Task: estimate the r2SCAN+rVV10 and r2SCAN result for CaGa2Se4 (Cccm).
Answer: strongest infrared line wavenumber 213 cm-1, highest infrared intensity among the vibrational modes 475 km/mol, total IR intensity 1767 km/mol and highest polar longitudinal optical phonon frequency 285 cm-1

Q: What does r2SCAN give for Li3TaO4 (C2/m)?
A: The strongest infrared line wavenumber is 346 cm-1, the highest infrared intensity among the vibrational modes is 1044 km/mol, the total IR intensity is 6674 km/mol and the highest polar longitudinal optical phonon frequency is 826 cm-1.

Task: estimate the r2SCAN+U and HSE06 result for Li₂CoW₂O₈ (P1̄, #2).
Answer: strongest infrared line wavenumber 548 cm-1, highest infrared intensity among the vibrational modes 1839 km/mol, total IR intensity 11281 km/mol and highest polar longitudinal optical phonon frequency 964 cm-1

Q: What does r2SCAN give for Hf₂ZrPt₄Sb₄ (I4̄2m, #121)?
A: The strongest infrared line wavenumber is 165 cm-1, the highest infrared intensity among the vibrational modes is 557 km/mol, the total IR intensity is 1149 km/mol and the highest polar longitudinal optical phonon frequency is 224 cm-1.

Task: estimate the r2SCAN+rVV10 and r2SCAN result for Sr₆Sb₂AsP (P2₁/c, #14).
Answer: strongest infrared line wavenumber 240 cm-1, highest infrared intensity among the vibrational modes 418 km/mol, total IR intensity 2801 km/mol and highest polar longitudinal optical phonon frequency 268 cm-1

Q: What does r2SCAN and HSE06 give for Ba₂Fe₂OS₂F₂ (I4/mmm, #139)?
A: The strongest infrared line wavenumber is 402 cm-1, the highest infrared intensity among the vibrational modes is 1226 km/mol, the total IR intensity is 4205 km/mol and the highest polar longitudinal optical phonon frequency is 475 cm-1.

Q: What does r2SCAN give for Y₂ScAlO₆ (P2₁/c, #14)?
A: The strongest infrared line wavenumber is 452 cm-1, the highest infrared intensity among the vibrational modes is 1087 km/mol, the total IR intensity is 9580 km/mol and the highest polar longitudinal optical phonon frequency is 721 cm-1.

Task: estimate the r2SCAN+rVV10 and r2SCAN result for Ba₃PtSe₂ (Immm, #71).
Answer: strongest infrared line wavenumber 116 cm-1, highest infrared intensity among the vibrational modes 271 km/mol, total IR intensity 1025 km/mol and highest polar longitudinal optical phonon frequency 166 cm-1

Task: estimate the r2SCAN+rVV10 and r2SCAN result for strontium hydrogen selenite (P1̄, #2).
Answer: strongest infrared line wavenumber 3282 cm-1, highest infrared intensity among the vibrational modes 2053 km/mol, total IR intensity 8056 km/mol and highest polar longitudinal optical phonon frequency 3318 cm-1

Task: estimate the r2SCAN+rVV10 and r2SCAN result for GeP2S6 (R3).
Answer: strongest infrared line wavenumber 560 cm-1, highest infrared intensity among the vibrational modes 1378 km/mol, total IR intensity 3371 km/mol and highest polar longitudinal optical phonon frequency 587 cm-1

Task: estimate the r2SCAN result for Ba2LaTaO6 (P21/c).
Answer: strongest infrared line wavenumber 469 cm-1, highest infrared intensity among the vibrational modes 1558 km/mol, total IR intensity 12155 km/mol and highest polar longitudinal optical phonon frequency 659 cm-1

Task: estimate the r2SCAN result for Mg₂CdZnO₄ (I4̄2m, #121).
Answer: strongest infrared line wavenumber 409 cm-1, highest infrared intensity among the vibrational modes 1554 km/mol, total IR intensity 4048 km/mol and highest polar longitudinal optical phonon frequency 631 cm-1

Task: estimate the r2SCAN+rVV10 and r2SCAN result for Ag₃TaSe₃S (R3m, #160).
Answer: strongest infrared line wavenumber 381 cm-1, highest infrared intensity among the vibrational modes 126 km/mol, total IR intensity 298 km/mol and highest polar longitudinal optical phonon frequency 388 cm-1

Task: estimate the r2SCAN result for KCuZrS₃ (Cmcm, #63).
Answer: strongest infrared line wavenumber 149 cm-1, highest infrared intensity among the vibrational modes 1348 km/mol, total IR intensity 3417 km/mol and highest polar longitudinal optical phonon frequency 336 cm-1

Q: What does PBEsol+U give for bunsenite (nickel oxide)?
A: The strongest infrared line wavenumber is 384 cm-1, the highest infrared intensity among the vibrational modes is 1112 km/mol, the total IR intensity is 1112 km/mol and the highest polar longitudinal optical phonon frequency is 569 cm-1.
Experiment gives it a zone-centre LO phonon of 577 cm⁻¹ (298 K, neutron scattering).

Task: estimate the r2SCAN+U and HSE06 result for CaLaFeMoO6 (Pc).
Answer: strongest infrared line wavenumber 253 cm-1, highest infrared intensity among the vibrational modes 1436 km/mol, total IR intensity 12294 km/mol and highest polar longitudinal optical phonon frequency 710 cm-1

Task: estimate the r2SCAN result for Ba₄AlSbO₈ (Cmmm, #65).
Answer: strongest infrared line wavenumber 307 cm-1, highest infrared intensity among the vibrational modes 1605 km/mol, total IR intensity 10572 km/mol and highest polar longitudinal optical phonon frequency 640 cm-1

Task: estimate the r2SCAN result for CsZnBP2O8 (P-1).
Answer: strongest infrared line wavenumber 1026 cm-1, highest infrared intensity among the vibrational modes 2107 km/mol, total IR intensity 9255 km/mol and highest polar longitudinal optical phonon frequency 1233 cm-1

Q: What does r2SCAN+U and HSE06 give for Y₂Cr₂O₇ (I4₁/a, #88)?
A: The strongest infrared line wavenumber is 403 cm-1, the highest infrared intensity among the vibrational modes is 7056 km/mol, the total IR intensity is 16940 km/mol and the highest polar longitudinal optical phonon frequency is 748 cm-1.

Task: estimate the r2SCAN result for Zr₂FeNiSb₂ (R3m, #160).
Answer: strongest infrared line wavenumber 241 cm-1, highest infrared intensity among the vibrational modes 2310 km/mol, total IR intensity 3619 km/mol and highest polar longitudinal optical phonon frequency 302 cm-1

Q: What does r2SCAN+rVV10 and r2SCAN give for silicon monotelluride (C2, #5)?
A: The strongest infrared line wavenumber is 261 cm-1, the highest infrared intensity among the vibrational modes is 194 km/mol, the total IR intensity is 310 km/mol and the highest polar longitudinal optical phonon frequency is 491 cm-1.

Task: estimate the r2SCAN and PBEsol+U result for 6H-Ba₃SmRu₂O₉.
Answer: strongest infrared line wavenumber 603 cm-1, highest infrared intensity among the vibrational modes 4862 km/mol, total IR intensity 17262 km/mol and highest polar longitudinal optical phonon frequency 712 cm-1

Q: What does r2SCAN give for YAgSe₂ (P4̄2₁m, #113)?
A: The strongest infrared line wavenumber is 147 cm-1, the highest infrared intensity among the vibrational modes is 379 km/mol, the total IR intensity is 1194 km/mol and the highest polar longitudinal optical phonon frequency is 227 cm-1.

Task: estimate the r2SCAN+U and HSE06 result for Ca₂MnNb₂O₈ (C2/c, #15).
Answer: strongest infrared line wavenumber 454 cm-1, highest infrared intensity among the vibrational modes 1993 km/mol, total IR intensity 12953 km/mol and highest polar longitudinal optical phonon frequency 825 cm-1